Simulation summary

Task: estimate the DFT (r2SCAN) result for Ba2PtIn (space group Amm2).
Answer: interband ε2 at 0.5 eV 47, interband ε2 at 0.75 eV 27, interband ε2 at 1 eV 21, interband ε2 at 1.25 eV 17, interband ε2 at 1.5 eV 14 and interband ε2 at 2 eV 14

Task: estimate the DFT (r2SCAN) result for Rh2RuCr (space group I4/mmm, #139).
Answer: intraband plasma frequency 5.38 eV, rms Fermi velocity ⟨v_F²⟩^(1/2) 4.87 ×10⁵ m/s, product of electrical resistivity ρ and carrier mean free path λ 8.67 ×10⁻¹⁶ Ω m², smallest intraband plasma frequency 4.09 eV, maximum plasma frequency 5.92 eV and ρλ product along the best axis 7.06 ×10⁻¹⁶ Ω m²

Q: What does r2SCAN+rVV10 give for IrCdCl6 (space group C2, #5)?
A: The site-projected magnetic moment of Ir is 0.48 μ_B.

Task: estimate the r2SCAN+rVV10 result for La5SrP6 (space group C2/m, #12).
Answer: interband ε2 at 3 eV 5.3 and interband ε2 at 5 eV 6.4

Q: What does DFT (r2SCAN) give for CoNi (space group C2)?
A: The elastic constant C46 is 3.3 GPa.

Q: What does r2SCAN+rVV10 give for Ag2LiKCl6 (space group P1, #1)?
A: The atomic volume is 24.4 Å3/atom.

Task: estimate the r2SCAN + spin-orbit coupling result for C4H6K2MoO11 (space group P2_1, #4).
Answer: spin splitting of the valence band 0.00 meV and conduction-band spin splitting Δc 3 meV

Q: What does hybrid DFT (HSE06) give for Rb6H5I (space group C2/m, #12)?
A: The theoretical VBM–CBM gap is 4.48 eV.

Q: What does DFT (r2SCAN) give for MgAgAsO4 (space group I-4, #82)?
A: The average Ag Bader charge is 0.68 e, the average Mg Bader charge is 1.76 e, the average As Bader charge is 2.83 e and the average O Bader charge is -1.32 e.

Task: estimate the DFT (r2SCAN) result for V6Mo5Cr (space group Cmmm).
Answer: closest V–Cr contact distance 2.62 Å and closest V–Mo contact distance 2.62 Å

Task: estimate the DFT (r2SCAN) result for Sn6Mg5Y (space group C2/m, #12).
Answer: Vzz(Y) -4.38 ×10²¹ V/m² and ηQ(Y) 0.57

Q: What does DFT (r2SCAN) give for NaH2PO4·2H2O (space group P2_12_12_1, #19)?
A: The incompressibility is 27 GPa.